Computed values

gaseous GeH2(OH), name: dihydrido(hydroxo)germanium
functional: binary-encounter-Bethe (BEB) theory on G0W0 levels//ωB97X-D3(BJ)
remark: not checked against measurements
incident electron energy at maximum ionization cross section: 70 eV

wurtzite gallium nitride, F–Fe defect pair (F_{i}–Fe_{Ga}), net spin 3 μB at charge +1 and 4 μB at charge 0, in a metastable form at charge 0
functional: HSE
remark: the same atoms are lower as another defect; may be a broken-symmetry spin state; the pair isn't bound at some charges; from an extrapolated curve; such values missed their lab check
E_rel (q = +1, from the q = 0 geometry): 0.66 eV
SHR in charge state +1, from the geometry of charge state 0: 19

Si-C scission of SiF3-CH2NH2 by undissociated HF in water, modelling a low-k film before or after plasma exposure, 3 further explicit waters, etchant at 1 mol/L, associative path
functional: r2SCAN-D4/SMD//B3LYP-D4
remark: this method missed its lab check; the change with temperature is unreliable
log₁₀(k_TST/s⁻¹) per bond (80 °C, [etchant] = 1 M): -3.1

zinc-blende GaAs [F-43m], Os on Ga's site, charge 0, spin 1/2, about C3v symmetry, nucleus: As with 4 Ga at 2.45 Å, 6.12 Å from the atom with the most spin, mean of 3 alike
functional: HSE
remark: sensitive to the k-mesh; the isotropic part lacks core polarization; in a test radical the isotropic part was over 25% off the all-electron value
⁷⁵As isotropic hfcc: 51.6 MHz
b(⁷⁵As) (anisotropic hf term, A∥ = a + 2b): 2.59 MHz

reaction AlH(EtCp)* → AlH* + (EtCp)* on Al/Ru-terminated RuAl(110)
functional: harmonic transition-state theory on r2SCAN+rVV10//rev-vdW-DF2
remark: the same calculation in rev-vdW-DF2 missed its lab check on barriers; the slab's lower magnetic state isn't used
log10 of the reverse rate coefficient in s⁻¹ per surface site at 300 °C, for unit coverages of the reacting species: 6.7

reaction Ru(Me-amd)2(CO)2* → Ru(CH3NC(CH3)NCH2)(Me-amd)(CO)2* + H* on Ru(0001) precovered with 12.6 Si per nm², 1.59 nm² cell, Me-amd: N,N'-dimethylacetamidinate
functional: optB88-vdW//rev-vdW-DF2
remark: the same calculation in rev-vdW-DF2 missed its lab check on clean surfaces' barriers; the surface itself rearranges; the layer rearranges into a higher form than its reference, and a lower one may exist; an adsorbed state may be short-lived; the layer has a lower arrangement that the search missed; the search may have missed a lower arrangement of the layer
reverse activation barrier from the separately adsorbed products: 2.73 eV

cubic cobalt monosilicide [#198], freestanding 0.62 nm (110) film, 12 atomic layers, both faces Si-terminated and cut 0.58 Å above the next Co/Si layer, with 3.7 H atoms/nm² adsorbed in an ordered layer on the top face
functional: RPBE on rescaled r2SCAN geometries
remark: not checked against measurements
E_ads per H atom (vs. ½ H2, negative = exothermic, ZPE excluded): -0.12 eV

amorphous multicomponent oxide with In, Ga and Zn cations in a mole ratio of 2:3:1, O atom (of a hydroxyl; neighbours Ga at 1.88 Å (which has 4 O), In at 2.17 Å (5 O); H at 0.983 Å; 0.98 Å from the defect) at an O vacancy holding two H (charge +2; as one H on metal and a hydroxyl; the missing O was bonded to 1 In and 2 Ga; nearest metals Ga at 1.9 Å, In at 1.9 Å, Ga at 3.1 Å, Ga at 3.2 Å and Ga at 3.6 Å)
functional: LAK ΔSCF on r2SCAN geometries
remark: a learned potential made the glass; includes a lasting rearrangement of the glass; without the cell's charged background, about 0.2 eV higher per unit of positive charge
ΔEB(O 1s) with respect to the pristine-film O average: 1.61 eV

(100) surface of silicon, initially bare with p(2×2) buckled dimers, after addition of 13.5 fluorine atoms per square nanometer, one impact of a neutral 25 eV Xe atom, incident along the normal, on a line that passes 0.72 Å from F 1.0 Å above the top and 1.81 Å from Si 0.2 Å below the top, slab at 0 K, at the moment of the greatest force on the projectile
functional: r²SCAN
remark: not checked against measurements; one trajectory, not a mean
relative potential energy (reference: substrate at rest, projectile far from the surface): 5.29 eV

Pt(111)/amorphous HfO2/Pt(111) stack, Pt atom (bonded to 1 N at 1.96 Å, 7 Pt at 2.71 to 2.83 Å and 1 Hf at 3.50 Å; bonded to the added N; in the electrode's outer plane) at interstitial N (0.9 Å outside the electrode's outer plane) in a stack
functional: LAK ΔSCF on r2SCAN geometries
remark: atoms' shifts narrowly missed their lab check; one small model of the interface; the stack has a lower, rebuilt form
Pt 4f BE shift vs. the mean BE inside the defect-free electrode: 0.62 eV

magnesium and titanium co-doped Al0.67Sc0.33N, hexagonal BN-like polymorph with planarity enforced, 4.17% and 4.17% of cation sites respectively, stress-free, one quasi-random Al28Sc16Ti2Mg2N48 cell
functional: r2SCAN+rVV10
mean Bader charge on Al atoms: 2.51 e
mean Bader charge on Sc atoms: 1.88 e
mean Bader charge on Ti atoms: 2.07 e
mean Bader charge on Mg atoms: 1.70 e
mean Bader charge on N atoms: -2.25 e

the aqueous cleavage of the Si-O bond of Si(OH)3-OSiH3 (a cluster model of SiO2) by HF2⁻, 4 further explicit waters, etchant at 1 mol/L, associative path
functional: ωB97M-V/SMD//B3LYP-D4
remark: this method missed its lab check
electronic energy change on forming the intermediate adduct from the isolated reactants: -43.4 kJ mol⁻¹

bixbyite-type Y2O3(111) prefluorinated with 3.1 F/nm² in bridge sites, after uptake of 1.0 HF/nm², removal of one surface atom as H2O(g), 1.94 nm² cell
functional: r2SCAN+rVV10
remark: not checked against measurements; an upper bound
energy required for removal at the least strongly held site found, any ligands being taken from the surface: 4.30 eV

decomposition of surface-bound SiH2I2 to surface-bound SiHI2 and H on Si-terminated IrSi(011) (b < a < c) bearing an Cl precoverage of 8.9 per nm², 1.57 nm² cell
functional: optB88-vdW//rev-vdW-DF2
remark: the same calculation in rev-vdW-DF2 missed its lab check on clean surfaces' barriers; only an estimate, as no saddle converged
reverse activation barrier from the separately adsorbed products: 1.84 eV
ETS relative to the gas-phase reactant: 0.51 eV

SiH3N(CH3)2 adsorbed on Si-terminated PtSi(011) (axes b < a < c) precovered with 3.8 PF3 per nm², 1.58 nm² cell
functional: optB88-vdW//rev-vdW-DF2
remark: the same calculation in rev-vdW-DF2 missed its lab check on clean surfaces; the layer rearranges into a lower form than its reference
adsorbate binding energy (negative = attractive): -1.49 eV
ΔE_ads relative to the clean surface (positive = weaker adsorption): -0.06 eV

baddeleyite (zirconia), substitutional Sb on the Zr site, net spin 0 μB at charge +1 and 1 μB at charge 0
functional: DD-r2SCAN
remark: one charge is never the lowest (negative U); from an extrapolated curve; such barriers missed their lab check, and real ones can be far lower
classical electron trapping barrier from configuration-coordinate potential energy curves, defect charge +1 before capture: 0.08 eV

amorphous indium gallium oxide with an atomic In:Ga ratio of 1:1, O atom (bonded to 2 In and 1 Ga; 3.42 Å from the defect) at an O vacancy (charge 0; the missing O was bonded to 3 In and 1 Ga; nearest metals In at 1.6 Å, In at 2.0 Å, Ga at 2.4 Å, In at 2.4 Å and In at 3.7 Å)
functional: r²SCAN
remark: such values missed their lab check; a learned potential made the glass
¹⁷O NMR quadrupolar coupling parameter C_Q: 2.58 MHz
asymmetry ηQ of the quadrupole coupling tensor: 0.70

step MoF6* + SiCl3* → MoF5* + SiCl3F* on the Mo/Si-terminated (110) facet of tetragonal MoSi2
functional: r2SCAN+rVV10//rev-vdW-DF2
remark: this method puts whole depositions too far uphill
reaction energy relative to isolated adsorbed species, without coadsorbate interactions: -2.01 eV

amorphous multicomponent oxide with In, Ga and Zn cations in a mole ratio of 10:1:1, In atom (neighbours O at 2.10, 2.11, 2.23 and 2.51 Å; H at 1.79 Å; nearest metal In at 3.30 Å; 1.79 Å from the defect) at interstitial H (charge -1; as H on metal; nearest metals In at 1.8 Å, Ga at 2.3 Å, In at 2.9 Å, In at 2.9 Å and In at 3.7 Å)
functional: r²SCAN
remark: not checked against measurements; a learned potential made the glass; usually not the lowest form at this charge; without the cell's charged background, about 0.2 eV higher per unit of positive charge; with the core hole its sign may differ
initial-state contribution to the In 1s binding energy shift from the average over In atoms in the defect-free film: -0.07 eV
initial-state chemical shift of the In 1s XPS binding energy from the same atom's defect-free value: -0.29 eV

amorphous Ga2O3, O atom (bonded to 3 Ga at 1.83 to 2.00 Å) (the lower in coupling of 2 such), defect-free, quenched sample 7
functional: r2SCAN with semicore states
remark: such values missed their lab check; a learned potential made the glass; the sign means little, as η is near 1
¹⁷O NMR quadrupolar coupling parameter C_Q: -4.14 MHz

clean (10-10) surface of wurtzite ZnO, C atom (in C4H10AlO; bonded to 3 H and Al) of the adsorbed product of the step AlMe2(OiPr) → AlMe(OiPr)* + Me*, coverage 0.75 per nm²
functional: PBEsol ΔSCF on r2SCAN+rVV10 geometries
remark: its lab check passed, but had no case like this; the product may have lower forms
binding energy Eb of the carbon 1s level with respect to the vacuum level of the surface without adsorbates (calibrated to one measured line): 288.77 eV

bixbyite In2O3 [Ia-3], Al on In's site next to N on O's site, charge 0, spin 1/2, on the In site with 6 O at a mean 2.18 Å, about C1 symmetry, nucleus: In with 5 O at 2.14 to 2.29 Å and 1 N at 2.22 Å, 2.22 Å from the atom with the most spin
functional: r2SCAN on HSE06 geometries
remark: the isotropic part lacks core polarization
Fermi contact hyperfine parameter a of ¹¹⁵In: -180 MHz
b(¹¹⁵In) (A∥ = a + 2b): -3.65 MHz

amorphous indium gallium oxide with an atomic In:Ga ratio of 2:1, O atom (bonded to 3 In; 3.24 Å from the defect) at an O vacancy holding one H (charge -1; as H on metal; the missing O was bonded to 2 In and 1 Ga; nearest metals Ga at 1.9 Å, In at 2.1 Å, In at 2.3 Å, In at 3.2 Å and Ga at 3.3 Å)
functional: r²SCAN
remark: such values missed their lab check; a learned potential made the glass; metals trap two of the electrons, and in HSE06 such forms are almost never as stable as charge +1
¹⁷O NMR quadrupolar coupling parameter C_Q: 6.48 MHz
asymmetry ηQ of the quadrupole coupling tensor: 0.20

As2Se3 in the amorphous state, one triplet O2 molecule, at one cell's bottleneck, centred 1.95 Å from the nearest atom of the undisturbed glass, closest contact O to As 2.74 Å, at the transition state
functional: r2SCAN+rVV10
remark: a learned potential made the glass; the search can miss sites where the gas takes an electron or reacts; the top is approximate, as no saddle converged
guest harm. vib. freq. (highest, glass fixed): 1460 cm-1
2nd highest harmonic frequency of the guest (host atoms fixed): 190 cm-1
3rd highest harmonic normal-mode frequency of the gas species with the glass network fixed: 170 cm-1
harmonic wavenumber ν̃ of the 4th highest guest mode in a rigid glass matrix: 120 cm-1
harmonic wavenumber ν̃ of the 5th highest guest mode in a rigid glass matrix: 90 cm-1

F-43m AlP with [C_Al] = 1.5×10²¹ cm⁻³ (6.25% of Al sites), periodic array of neutral dopants, at the undoped r2SCAN lattice, site symmetry -43m
functional: r²SCAN
remark: not checked against measurements
average bond length around C: 2.047 angstrom
magnitude of the C off-centring from the lattice site: 0.00 angstrom
magnetic moment per dopant atom: 0.92 Bohr magnetons
mean undoped-host bond length at the substitution site: 2.372 angstrom

cubic zirconium nitride [#225], under a constant hydrostatic pressure of 8 GPa, in tension along [111], other stresses relaxed, stress and strain counted from the hydrostatic state
functional: r²SCAN
volumetric strain at a tensile strain of 15%: 7.1 %
volumetric strain at a tensile strain of 17.5%: 8.7 %
volumetric strain at a tensile strain of 20%: 10.3 %

tetragonal Nb4N3 [#139], Ta hopping between interstitial positions
functional: r²SCAN
Bader charge on Ta at the saddle point: 1.25 e
transition-state tantalum magnetic moment: 0 Bohr magnetons
relaxation volume ΔV_rel at the transition state: 19.4 Å³
minimum Ta-N distance at the transition state: 2.13 angstrom

wurtzite aluminum nitride, H–Ga defect pair (H_{i}–Ga_{Al}), charge -1, Cs symmetry, local vibrational mode: the 3rd highest of 3
functional: HSE06 at r2SCAN's lattice
wave number within the harmonic approximation: 1375 cm-1

α-cristobalite SiO2(101) with 4.9 Q3 silanols (single Si-OH) per nm², reaction O-Co(iPr-amd)* + NH3 → O-Co(NH2)* + HiPr-amd (co-reactant's ligand exchange; following O-H* + Co(iPr-amd)2 → O-Co(iPr-amd)* + HiPr-amd; the grafted Co is bonded to one O and one OH of the surface; iPr-amd = N,N'-diisopropylacetamidinato), 1.63 nm² cell
functional: RPBE//r2SCAN+rVV10
remark: not checked against measurements; the reference surface isn't in its lowest form; the reference surface relaxed to a lower form
adsorption energy before reaction (negative if bound): -0.51 eV
reaction energy ΔE, separated reactants → separated products: 0.13 eV
reaction energy at the most stable site found, from separated reactants to separated products: 0.11 eV
E(adsorbed products) − E(separated reactants), before desorption: -0.05 eV
desorption energy of the gaseous product: 0.18 eV

TiN(111), with a full layer of NH in the places of the next N, reaction N-TiCl3* + N2H4 → N-TiCl2(NHNH2)* + HCl (co-reactant's ligand exchange; following N-H* + TiCl4 → N-TiCl3* + HCl; the grafted Ti is bonded to one N and two NH of the surface), 0.93 nm² cell
functional: r2SCAN+rVV10
remark: this method missed its lab check on barriers
forward reaction barrier from the adsorbed state: 1.62 eV
apparent barrier referenced to separated reactants: 0.61 eV
reverse barrier height with respect to an intermediate: 0.06 eV
maximum uphill energy along the full pathway through desorption, from any state to any later one: 2.00 eV

Cu_Si at the coincidence-site-lattice interface between Si-terminated NiSi2(111) and Ti-terminated TiN(111), substituting for Si 1.0 Å from the interface plane, one solute atom per 0.88 nm², matched at 7:12 surface cells, rotated by 10.9°, TiN strained by -2.8% and -2.8%
functional: r²SCAN
remark: not checked against measurements; an idealized interface, with no sites tried inside the TiN
energy change on moving the solute from a substitutional site in bulk NiSi2 to the segregation site: 0.88 eV

NH2/NH-terminated β-Si3N4(0001) (6.0 NH2 nm⁻², 6.0 NH nm⁻²), band of the Si-N stretch of NH2 bonded to Si (2 modes per cell) at the reacting site after the step N-H* + Si(nPr)Cl3 → N-Si(nPr)Cl2* + HCl, 1.5 nm² cell
functional: GGA-PBEsol
remark: such values missed their lab check in r2SCAN+rVV10; the product may have lower forms
intensity-weighted band centre (harmonic): 829 cm-1